DFT results

| Compound | Space group | Functional | Remark | ΔEf [eV per atom] |
|---|---|---|---|---|
| W2SnS6 | P3m1 | r²SCAN+D3(BJ) | - | -0.64 |
| CaPdCu | Imma | HSE | doubtful: it includes the strain energy of another functional's geometry | -0.53 |
| B3AlN2As2 | Pm | r²SCAN | - | -0.31 |
| ordered Hf0.5Zr0.5VCN | C2/m | r²SCAN | - | -1.09 |
| Ga2AlB2As5 | P1 | GGA-PBEsol | - | -0.08 |
| BaNi3O4 | Cmmm | r²SCAN | not the ground state | -1.48 |
| CaAuCdGe2 | I-4m2 | TM | doubtful: it includes the strain energy of another functional's geometry | -0.37 |
| Pd3Ni3GeSi5 | P4mm | r²SCAN+rVV10 | - | -0.38 |
| La5SbBi4 | I4/m | HSE | doubtful: it includes the strain energy of another functional's geometry | -1.36 |
| ordered RbPbP0.5As0.5 | P3m1 | GGA-PBEsol | - | -0.28 |
| PbSnMgTe3 | Imm2 | BLYP | doubtful: it includes the strain energy of another functional's geometry | -0.49 |
| Nb2Co2GaAs | I-42d | TM | doubtful: it includes the strain energy of another functional's geometry | -0.51 |